Computed values

Compound, Space group, Case, Method, Remark, Result
tetragonal GeNi5S2, "I4/mmm, No. 139", -, rVV10, -, lowest optical phonon frequency at Γ (imaginary shown as negative) 88.66 cm⁻¹
orthorhombic AgAu2, "Cmcm, No. 63", "neutral Ag-site vacancy (V_Ag), supercell of 36 atoms", r²SCAN, -, DOS within ~0.4 eV of E_F 0.266 states/eV per atom
triclinic Ba4NiP12Pt7, "P-1, No. 2", -, r²SCAN, doubtful: it includes the strain energy of another functional's geometry, formation energy -1.00 eV per atom
tetragonal As2In7P2Sb3, "I-4m2, No. 119", "neutral As interstitial (As_i), 28-atom cell, chemical potentials of the pure elements", HSE, doubtful: it includes the strain energy of another functional's geometry, formation energy 2.46 eV
hexagonal Li2SiZn, "P6_3/mmc, No. 194", "(0001) surface, 8.1 Å thick layer", r²SCAN, -, E_vac − E_F 2.21 eV
L12 Rh3V, -, "Mn substituting for Rh (Mn_Rh), site fraction 1/24", r²SCAN, -, lattice parameter a 3.774 Å; mean dopant–neighbour distance over the 12 closest atoms 2.672 Å; lattice volume change on a per-atom basis 0.040 %
monoclinic S2Sc6Te3, "C2, No. 5", -, GGA-PBEsol, -, volume 22.6 A^3/atom
monoclinic HfSe4Te, "C2/m, No. 12", -, optB88-vdW, -, m_h* (harmonic average over directions) 0.144 m_0